crystal	symmetry	system	theory	result
W2MoS3Se3	Cm	+1.5% biaxial strain in the (001) plane	GFN1-xTB (tight binding)	energy relative to the unstrained structure 4.978 meV/atom; average of the two in-plane principal stresses (tension taken as positive) 2.881 GPa
ordered Ta0.25Nb0.75W	Cmmm	shear strain of +4.5% between the [001] and [010] directions	PET-OMat-S (machine-learned potential)	energy relative to the unstrained structure 9.281 meV/atom; shear stress 3.938 GPa
In3GaTe2Se2	F222	-1.5% biaxial strain in the (010) plane	MACE-MPA-0 (machine-learned potential)	energy relative to the unstrained structure 2.387 meV/atom; average of the two in-plane principal stresses (tension taken as positive) -0.856 GPa
monoclinic LiYO2	P21/c	+2.4% biaxial strain in the (001) plane	DFT-PBE	energy relative to the unstrained structure 7.360 meV/atom; average of the two in-plane principal stresses (tension taken as positive) 3.902 GPa
ZnS	P3m1	+2.4% biaxial strain in the (0001) plane, other dimensions held	Stillinger-Weber (force field)	energy relative to the unstrained structure 10.91 meV/atom; average of the two in-plane principal stresses (tension taken as positive) 3.595 GPa
Sr2HfRuO6	I4/m	under biaxial strain of +2% in the (100) plane	SevenNet-0 (machine-learned potential)	energy relative to the unstrained structure 8.138 meV/atom; average of the two in-plane principal stresses (tension taken as positive) 4.843 GPa
boron nitride	-	ultrathin sheet, +2.25% equibiaxial in-plane strain	DFT-PBE	energy relative to the unstrained structure 27.56 meV/atom; average in-plane stress (tensile positive) 7.176 N/m
Pb3Sn3STe5	Pmmm	+0.75% uniaxial strain parallel to [001]	DFT-r2SCAN	energy relative to the unstrained structure 0.292 meV/atom; uniaxial tensile stress (negative in compression) 0.398 GPa